Compound  Space group  Case  Theory  Strain energy Es [meV/atom]  Direction-averaged in-plane stress σip (positive for tension) [GPa]
2H-CuAlO2  P63/mmc  -3.6% biaxial strain in the (11-20) plane  MACE-MPA-0+D3(BJ) (machine-learned potential)  41.55  -19.51
calcite calcium carbonate  R-3c, no. 167  ε_biax = +0.75% in the (10-10) plane  LDA  0.469  0.852